DFT results

| formula | symmetry | functional | computed Eg [eV] |
|---|---|---|---|
| Na4Au2PSb | Amm2 | DFT-r2SCAN | 0.52 |